Computed values

r2SCAN + T-matrix and Boltzmann transport gives Sn on Al's site in zinc-blende AlP [F-43m] (charge +1, no free-carrier scattering, 1e20 defects/cm³) (remark: this method missed its lab check on dopants that give free carriers; the defect's scattering is probably a little low) a κ_ph at T = 200 K of 63.6 W/m-K, a κ_ph at T = 400 K of 37.2 W/m-K and a κ_ph at T = 600 K of 26.5 W/m-K.

HSE06 (partly with r2SCAN force constants) + T-matrix and Boltzmann transport gives a substitutional chlorine dopant (Cl_{C}) in diamond (C) (q = +1, n_def = 1 × 10²⁰ cm⁻³, no scattering by free carriers) (remark: the same calculation in r2SCAN missed its lab check on dopants that give free carriers; from a small supercell, whose images affect the defect strongly) a κ_ph at T = 200 K of 971 W/m-K, a κ_ph at T = 400 K of 435 W/m-K and a κ_ph at T = 600 K of 380 W/m-K.

r2SCAN + T-matrix and Boltzmann transport gives indium replacing aluminum (In_{Al}) in zincblende AlAs (neutral charge state, defect density 1×10²⁰ cm⁻³) (remark: this method missed its lab check) a κ_ph at T = 200 K of 54.1 W/m-K, a κ_ph at T = 400 K of 31.5 W/m-K and a κ_ph at T = 600 K of 22.4 W/m-K.

PBEsol (partly with r2SCAN force constants) + T-matrix and Boltzmann transport predicts that indium replacing zinc (In_{Zn}) in zincite (ZnO) (defects of charge +1 at 1×10²⁰ cm⁻³, no scattering by free electrons or holes, mean over crystal directions) (remark: the same calculation in r2SCAN missed its lab check on dopants that give free carriers; the defect's scattering is probably a little low) has a κ_ph at T = 200 K of 55.0 W/m-K, a κ_ph at T = 400 K of 26.2 W/m-K and a κ_ph at T = 600 K of 16.5 W/m-K.

r2SCAN + T-matrix and Boltzmann transport gives a substitutional boron dopant (B_{Si}) in diamond cubic Si (q = -1, n_def = 1 × 10²⁰ cm⁻³, no scattering by free carriers) (remark: this method missed its lab check on dopants that give free carriers) a κ_ph at T = 200 K of 217 W/m-K, a κ_ph at T = 400 K of 93.5 W/m-K and a κ_ph at T = 600 K of 60.1 W/m-K.

HSE06 (partly with r2SCAN force constants) + T-matrix and Boltzmann transport gives germanium replacing phosphorus (Ge_{P}) in cubic GaP (q = -1, n_def = 1 × 10²⁰ cm⁻³, no scattering by free carriers) (remark: the same calculation in r2SCAN missed its lab check on dopants that give free carriers; the defect's scattering is probably a little low) a κ_ph at T = 200 K of 94.7 W/m-K, a κ_ph at T = 400 K of 49.2 W/m-K and a κ_ph at T = 600 K of 33.5 W/m-K.

r2SCAN + T-matrix and Boltzmann transport predicts that vanadium replacing silicon in zincblende GeSi [No. 216] (ordered structure, charge state -1, 2 unpaired electrons, free-carrier scattering neglected, defect concentration 1 × 10²⁰ cm⁻³) (remark: this method missed its lab check on dopants that give free carriers; leaves out scattering by the defect's spin or reorientation; the real, disordered material conducts heat much less well) has a κ_ph at T = 200 K of 71.3 W/m-K, a κ_ph at T = 400 K of 41.6 W/m-K and a κ_ph at T = 600 K of 31.1 W/m-K.

HSE06 (partly with r2SCAN force constants) + T-matrix and Boltzmann transport gives a nickel interstitial (Ni_{i}) in wurtzite GaN [No. 186] (q = +2, S = 2/2, n_def = 1×10²⁰ cm⁻³, without phonon–carrier scattering, orientational average) (remark: the same calculation in r2SCAN missed its lab check on dopants that give free carriers; the defect's scattering is probably a little low; leaves out scattering by the defect's spin or reorientation) a κ_ph at T = 200 K of 189 W/m-K, a κ_ph at T = 400 K of 93.6 W/m-K and a κ_ph at T = 600 K of 65.3 W/m-K.